First-principles data

When InGaSe2 (No. 23) (biaxially strained by +2% in the (001) plane, cell otherwise fixed) is calculated with GGA-PBE, the average nearest-neighbour interatomic distance is 2.723 Å, the shortest In nearest-neighbour distance is 2.653 Å and the longest In bond length in the first coordination shell is 3.526 Å.